{"formula": "AlN(101̄0) surface with one NH₂ bonded to each topmost Al atom and one H to each topmost N atom", "case": "reaction N-H* + ZrCl4 → N-ZrCl3* + HCl (first ligand exchange), 0.93 nm² cell", "xc": "RPBE//r2SCAN+rVV10", "remark": "not checked against measurements; other bonds change too", "reaction energy with reactants and products at infinite separation [eV]": 0.55, "energy change on going from infinitely separated reactants to surface-bound products, before any desorb [eV]": -0.26, "energy of desorption of the volatile reaction product [eV]": 0.82}
{"formula": "amorphous SiO2 between Ru(0001) electrodes with 1.1 more O per nm²", "case": "O atom (bonded to 1 Si at 1.66 Å, 1 Al at 1.88 Å and 1 Ru at 2.20 Å; bonded to the added Al; 1.6 Å into the amorphous SiO2 from the electrode's outer plane) at Al on Ru's site (in the electrode's outer plane) in a stack", "xc": "LAK ΔSCF on r2SCAN geometries", "remark": "atoms' shifts narrowly missed their lab check; one small model of the interface; the shift's zero is unsure by a few tenths of an eV", "O 1s CLS vs. the mean BE 3–5.5 Å from the metal in defect-free a-SiO₂ [eV]": -1.59}
{"formula": "Se vacancy plus one Cl atom near the interface of amorphous HfO₂ on monolayer WSe₂", "case": "1.6 Å into the monolayer WSe2 from interface 1", "xc": "TASK", "remark": "one site in one model; a metastable level in HSE06; its depth differs with its charge; the same calculation in HSE06 missed its lab check", "trap level Et(0/-1) measured from EV of the WSe₂ monolayer [eV]": 1.02}
{"formula": "RuTi", "sg": "Pm-3m", "case": "dissolved Nb, rich limits set by the pure elements or spontaneous vacancies, ignoring other compounds", "xc": "optB86b-vdW on r2SCAN geometries", "remark": "the same calculation in r2SCAN missed its lab check; this route is in doubt", "equilibrium activation energy for diffusion by the Ru vacancy mechanism, relative to its most stable site (Ru-rich limit) [eV]": 8.75, "activation energy for Ru-vacancy-mediated diffusion at equilibrium under Ti-rich conditions, referenced to the most stable site [eV]": 5.23}
{"formula": "α-quartz SiO2(0001) with 9.7 geminal silanols per nm²", "case": "etch step (*O)SiF3 + PF3(g) → *OPF2 + SiF4(g) (PF3 breaking the last Si-O back bond; once the site has reacted with 1 HF), 1.44 nm² cell", "xc": "transition-state theory on rev-vdW-DF2//r2SCAN+rVV10", "remark": "r2SCAN+rVV10 missed its lab check on barriers; this method's largest rise lies between other states", "log₁₀ of the barrier-crossing rate (s⁻¹ per free site) from the gas phase at 25 °C and 1 Torr": -36.6, "log₁₀ of the barrier-crossing rate (s⁻¹ per free site) from the gas phase at 250 °C and 1 Torr": -21.2, "log₁₀ of the barrier-crossing rate (s⁻¹ per free site) from the gas phase at 600 °C and 1 Torr": -12.8, "log10 of the rate constant in s⁻¹ for passage from the adsorbed state through the TS at 25 °C": -27.8, "log10 of the rate constant in s⁻¹ for passage from the adsorbed state through the TS at 250 °C": -11.7}
{"formula": "first transition state in the aqueous cleavage of the Zn-O bond of Zn(OH)(H2O)2-OGa(OH)2(H2O) (a cluster model of an oxide of In, Ga, Zn or Sn, such as IGZO or ITO) by H3PO4", "case": "3 further explicit waters, etchant at 1 mol/L, a path on which the metal first binds the new group; at this point: Zn-O forms", "xc": "ωB97M-V/SMD//B3LYP-D4", "WBI of the Zn–O bond to the leaving group": 0.14, "Wiberg bond order (WBO) of the forming zinc–oxygen bond": 0.04}
{"formula": "gaseous InCl2(NEt2)", "case": "name: dichloro(diethylamido)indium", "xc": "binary-encounter-Bethe (BEB) theory on Hartree-Fock orbitals with an ωB97M-V threshold", "remark": "this method missed its lab check", "maximum of the total ionization cross section σ_ion(E) for electron collisions [Å²]": 22.1}
{"formula": "reaction Ti(CH3NCH2)(N(CH3)2)Cl2* → Ti(N(CH3)2)Cl2* + CH3NCH2* on Si-terminated C49-TiSi2(021) (axes a < c < b)", "xc": "harmonic transition-state theory on RPBE//rev-vdW-DF2", "base-10 logarithm of the forward reaction rate constant in s⁻¹ at 200 °C": 8.2, "base-10 logarithm of the forward reaction rate constant in s⁻¹ at 300 °C": 9.1, "base-10 logarithm of the forward reaction rate constant in s⁻¹ at 400 °C": 9.7, "log₁₀(k_−1/s⁻¹), reverse step, per site with θ = 1 for each reacting adsorbate, T = 300 °C": 6.2}